Simulation summary

Formula & Space group & System & Method & Remark & Density of states within about 0.4 eV of the Fermi energy [states/eV per atom] \\
\hline
Pt2NiCu9 & Cmmm, no. 65 & neutral B interstitial defect (B_i), 24-atom host supercell & PBEsol & - & 0.355 \\
CaHfPd6 & P4/mmm, no. 123 & Na at the Ca position (Na_Ca), sublattice concentration 1/4 & r2SCAN & - & 0.596 \\
Sc4SbTe3 & Cmmm, no. 65 & As at the Sb position (As_Sb), sublattice concentration 1/4 & r2SCAN+SOC & - & 0.638 \\
cubic Laves phase ThOs2 & - & neutral Th vacancy (V_Th), 24-atom host supercell & HSE06 & - & 0.678 \\
NbW2Ge2Si4 & Fmm2, no. 42 & Mn at the Nb position (Mn_Nb), sublattice concentration 1/4 & r2SCAN & - & 0.214 \\
V2MoRu & P4/mmm, no. 123 & Ag at the Ru position (Ag_Ru), sublattice concentration 1/8 & r2SCAN & - & 0.660 \\
HfGa7 & Fm-3m, no. 225 & Sn at the Ga position (Sn_Ga) (next to 12 Ga), sublattice concentration 1/28 & SG4 & - & 0.477 \\
Hf2Si & I4/mcm, no. 140 & Zn at the Si position (Zn_Si), sublattice concentration 1/8 & optB88-vdW & - & 0.629 \\
Ba2C2Cl & C2/c, no. 15 & - & LDA & doubtful: the average over energy may be far from the value at the Fermi level itself, and can even change the other way & 0.360 \\
ordered IrGa0.2Al0.8 & P4/mmm, no. 123 & neutral Ir vacancy (V_Ir) (site 2 of 3), 40-atom host supercell & HSE06 & - & 0.144 \\
Sr4PSe2 & Cmcm & Te substituting for P, 1 in 6 & HSE06 & - & 0.366 \\
BeCdPb2As4 & I-42m, no. 121 & - & PBEsol+D3 & - & 0.178 \\